{"formula": "the reaction Mo(N(CH3)2)(NH)* → Mo(N(CH3)2)N* + H* on Mo/N-terminated β-Mo2N(001)", "xc": "r²SCAN+rVV10//rev-vdW-DF2", "remark": "the same calculation in rev-vdW-DF2 missed its lab check", "activation barrier from the adsorbed reactant [eV]": 1.29}